Calculated properties

junction between Si₁₋ₓGeₓ (x = 0.03125) and Si₁₋ₓGeₓ (x = 0.6875), pseudomorphic on Si₀.₇₅Ge₀.₂₅(001) | HSE06 + spin-orbit coupling | CBO (second layer − the first layer) 0.380 eV | VBO (first layer − the second layer) -0.580 eV | computed Eg(first layer) 0.970 eV | computed Eg(second layer) 0.771 eV
junction between β-Ga₂O₃ and β-(AlₓIn₁₋ₓ)₂O₃ (x = 0.75), pseudomorphic on β-Al₀.₅Ga₁.₅O₃(001) | a dielectric-dependent hybrid + spin-orbit coupling | CBO (second layer − the first layer) 0.784 eV | computed Eg(first layer) 5.15 eV | computed Eg(second layer) 6.14 eV
junction between GaAs₁₋ₓSbₓ (x = 0.5625) and AlAs₁₋ₓSbₓ (x = 0.5), pseudomorphic on InP(001) | HSE06 + spin-orbit coupling | CBO (second layer − the first layer) 0.347 eV | VBO (first layer − the second layer) 0.527 eV | computed Eg(first layer) 0.693 eV | computed Eg(second layer) 1.57 eV
Si0.0625Ge0.90625Sn0.03125/Si on Si(001) | HSE06 + spin-orbit coupling | CBO (second layer − the first layer) -0.342 eV | VBO (first layer − the second layer) 1.06 eV | computed Eg(first layer) 0.403 eV | computed Eg(second layer) 1.12 eV
junction between β-(AlₓGa₁₋ₓ)₂O₃ (x = 0.125) and β-(AlₓGa₁₋ₓ)₂O₃ (x = 0.75), pseudomorphic on β-Al₀.₅Ga₁.₅O₃(010) | a dielectric-dependent hybrid + spin-orbit coupling | CBO (second layer − the first layer) 1.24 eV | computed Eg(first layer) 5.38 eV | computed Eg(second layer) 6.78 eV
Al0.1875Ga0.8125As/In0.1875Ga0.8125As0.375P0.625 on GaAs(001) | HSE06 + spin-orbit coupling | CBO (second layer − the first layer) 0.0400 eV | VBO (first layer − the second layer) 0.115 eV | computed Eg(first layer) 1.53 eV | computed Eg(second layer) 1.69 eV
junction between AgNbO₃ and CaSnO₃, pseudomorphic on KTa₀.₂₅Nb₀.₇₅O₃(001) | a dielectric-dependent hybrid + spin-orbit coupling (remark: this method failed a lab check: barrier for electrons) | CBO (second layer − the first layer) 1.05 eV
junction between Si₁₋ₓGeₓ (x = 0.375) and Si, pseudomorphic on Si(001) | HSE06 + spin-orbit coupling | CBO (second layer − the first layer) -0.125 eV | VBO (first layer − the second layer) 0.392 eV | computed Eg(first layer) 0.856 eV | computed Eg(second layer) 1.12 eV